DFT results

Crystal  Space group  System  Functional  Remark  Result
one carbon atom introduced into the amorphous Mo2C structure  -  one supercell, at the highest saddle point of the lowest-barrier percolating path, neighbors C 1.41, Mo 2.02, Mo 2.11, Mo 2.22, Mo 2.32, Mo 2.46 Å, no zero-point energy  RPBE on rescaled r²SCAN geometries  not checked against measurements; a most stable site has a host atom moved to another place, and a lower one may have been missed; exchange with the host's own atoms wasn't searched, and may be easier; for H in metallic glasses such barriers are mostly above the measured ones; a learned potential made the glass  diffusion barrier 2.56 eV
Re diffusion in bulk bcc W  -  -  DFT (PBEsol)  the same calculation in r2SCAN missed its lab check  energy of Re in the substitutional position above its ground-state configuration there 0.00 eV; energy of substitutional Re paired with an W-site vacancy, relative to the lowest-energy Re state there 3.18 eV
amorphous In-Ga-Zn oxide (In:Ga:Zn = 2:1:3)  -  Ga atom (bonded to 4 O at 1.82 to 1.89 Å), defect-free, quenched sample 5  HSE06 on r²SCAN geometries  such values missed their lab check; a learned potential made the glass; the sign means little, as η is near 1  NQCC C_Q for Ga-71 15.1 MHz
uncovered Au(111) surface  -  reaction Ti(NMe2)4 → Ti(NMe2)3* + NMe2* (dissociative adsorption), A = 1.16 nm² per surface cell  rev-vdW-DF2//r²SCAN+rVV10  r2SCAN+rVV10 missed its lab check on barriers; a lower path may exist  transition-state energy relative to the adsorbed state 0.90 eV; energy of the transition state above the separated reactants -0.14 eV; Ea,rev 0.31 eV; energetic span δE, max(Ej − Ei) with state j after state i 0.90 eV
*CH3CH2OH → *CH3CH2O + *H on Ru(0001) predosed with chlorine to 5.9 atoms nm⁻²  -  in-plane cell area 1.02 nm²  r²SCAN+rVV10//rev-vdW-DF2  not checked against measurements  ΔE_rxn (species adsorbed separately) -0.01 eV
bare RuO2(110)  -  ordered monolayer of C6H6O (R-OH → RO* + H*, R = phenyl, H* on a surface anion), 3.4 molecules per nm², 2 per cell  rev-vdW-DF2  r2SCAN+rVV10's magnetism here may be an artefact; without spin, though the layer may be magnetic  ⟨N_bonds⟩ (molecule–surface) 1.5 per molecule; average O–Ru bond length (molecule–surface) 2.03 Å; d(C_mol–Ru_surf) 2.57 Å
cubic Al  Fm-3m, no. 225  Pd randomly substituted for Al, mean over directions with stationary atoms, 12.0 defects for every 100 sites of the host lattice  PBEsol + Kubo-Greenwood  -  residual electrical resistivity 24.9 μΩ cm; residual resistivity per unit defect concentration 2.1 μΩ cm per % of sites
α-Al2O3  R-3c, no. 167  substitutional lanthanum impurity at the aluminum site adjacent to a substitutional zinc impurity at the aluminum site, charge 0, spin 1/2, about C1 symmetry, nucleus: Al with 6 O at 1.85 to 1.96 Å, 1.9 Å from the atom with the most spin  r²SCAN on HSE06 geometries  -  quadrupole coupling constant CQ(²⁷Al) 2.85 MHz; ∫(ρ↑ − ρ↓) dV over the atom's Voronoi cell 0.001 electrons